| Compound | Symmetry | Theory | Result |
|---|---|---|---|
| BiZr4As2P | #187 | r²SCAN | Zr 4d partial density of states at the Fermi level per eV per Zr atom 0.46; Bi 6s partial density of states at the Fermi level per eV per Bi atom 0.010; Bi 6p partial density of states at the Fermi level per eV per Bi atom 0.060; As 4s partial density of states at the Fermi level per eV per As atom 0.001; As 4p partial density of states at the Fermi level per eV per As atom 0.033; P 3p partial density of states at the Fermi level per eV per P atom 0.040 |
| PtCuIn4 intermetallic | #123 | r²SCAN | formation energy from the elements -0.34 eV per atom |
| scandium molybdenum silicide Sc2Mo3Si4 | #14 | r²SCAN | absorptive part of the interband relative permittivity at 3 eV 15; absorptive part of the interband relative permittivity at 5 eV 9.6 |
| ruthenium iridium silicide RuIr3Si2 | #26 | r²SCAN | Ru 4d partial density of states at the Fermi level per eV per Ru atom 0.72; Ir 5d partial density of states at the Fermi level per eV per Ir atom 0.40; Si 3p partial density of states at the Fermi level per eV per Si atom 0.11 |
| silver gold neptunium oxide Ag2AuNpO6 | #12 | r²SCAN | density-of-states mass of conduction electrons 3.3 m₀; effective density of states in the conduction band at room temperature 1.5e+20 per cm³; E_CB2 − E_CB1 0.05 eV; hole effective mass 2.3 m₀; hole DOS mass mdh 2.6 m₀; effective density of states for holes at room temperature 1e+20 per cm³ |
| thallium manganese selenide Tl3Mn2Se4 | #15 | r2SCAN+rVV10 | avg. Bader vol. (Tl) 30.7 Å³; avg. Bader vol. (Mn) 14.0 Å³; avg. Bader vol. (Se) 32.7 Å³ |
| NbV5Sn2 intermetallic | #115 | r²SCAN | 4d orbital population per Nb atom (occupied states) 4.5; centroid of the occupied Nb 4d PDOS (EF = 0) -1.99 eV; 3d orbital population per V atom (occupied states) 3.9; centroid of the occupied V 3d PDOS (EF = 0) -1.43 eV; 5s orbital population per Sn atom (occupied states) 1.3; centroid of the occupied Sn 5s PDOS (EF = 0) -8.50 eV |
| HfZr3Pd4 intermetallic | #6 | r²SCAN | reflection dip wavelength λ_dip 410 nm; reflectivity at the dip 37 % |
| KNa2Hg4 | I4/mmm | r²SCAN | cell volume per atom 28.0 Å^3/atom |
| sodium yttrium copper antimonide NaYCu2Sb2 | #164 | r²SCAN | absorptive part of the interband relative permittivity at 3 eV 12; absorptive part of the interband relative permittivity at 5 eV 9.8 |
| PdZn2Al intermetallic | #194 | r²SCAN | CIELAB lightness L* 75; CIELAB a* 6; colour coordinate b* -8; colour coordinate C* (CIELAB) 10 |
| Ni2Rh intermetallic | #11 | r²SCAN | formation energy from the elements 0.02 eV per atom |
| silver mercury rhodium fluoride Ag2HgRhF8 | #10 | r²SCAN | local magnetic moment on Ag 0.16 μ_B; local magnetic moment on Rh 0.32 μ_B |
| copper tantalum fluoride CuTaF6 | #12 | r2SCAN+rVV10 | cell volume per atom 13.4 Å^3/atom |
| C8H12Br4CuN6 | P21/c | r2SCAN+rVV10 | 1s orbital population per H atom (occupied states) 0.5; barycentre of the filled part of the H 1s band referenced to the valence band edge Ev -7.35 eV; 4p orbital population per Br atom (occupied states) 5.6; barycentre of the filled part of the Br 4p band referenced to the valence band edge Ev -1.61 eV |
| NbCs5S4F2 | #38 | r2SCAN+rVV10 | formation energy from the elements -1.92 eV per atom |
| Pd2PtAl intermetallic | #140 | r²SCAN | absorptive part of the interband relative permittivity at 0.5 eV 67; absorptive part of the interband relative permittivity at 0.75 eV 40; absorptive part of the interband relative permittivity at 1 eV 26; absorptive part of the interband relative permittivity at 1.25 eV 24; absorptive part of the interband relative permittivity at 1.5 eV 27; absorptive part of the interband relative permittivity at 2 eV 27 |
| MoPd2Zn intermetallic | #123 | r²SCAN | density of electronic states at εF 0.38 per eV per atom |
| Sr3B2Se6 | #15 | r2SCAN+rVV10 | 2p orbital population per B atom (occupied states) 2.3; 4p orbital population per Se atom (occupied states) 4.8; barycentre of the filled part of the Se 4p band referenced to the valence band edge Ev -2.28 eV |
| Sr2Pd5Pt5 intermetallic | #47 | r²SCAN | CIELAB lightness L* 83; CIELAB a* 0.00; colour coordinate b* 1; colour coordinate C* (CIELAB) 1 |
| strontium palladium platinum phosphide Sr2Pd2Pt2P3 | #119 | r²SCAN | cell volume per atom 18.9 Å^3/atom |
| Ba6Mg7F26 | Immm | r2SCAN shifted to the HSE06 gap | direct absorption onset at α = 1 μm⁻¹ 9.51 eV; computed offset of the absorption onset above the band gap 0.19 eV; direct absorption onset at α = 10 μm⁻¹ 10.32 eV; α_dir(589 nm) 0.00 per μm; ideal PCE at 0.5 μm absorber thickness (direct transitions only) 0.0 % |
| LiVCoGa intermetallic | #216 | r2SCAN shifted to the HSE06 gap | α_dir(589 nm) 120 per μm; ideal PCE at 0.5 μm absorber thickness (direct transitions only) 32.8 % |
| LiPtBi2 | P-3m1 | r²SCAN | cell volume per atom 23.3 Å^3/atom |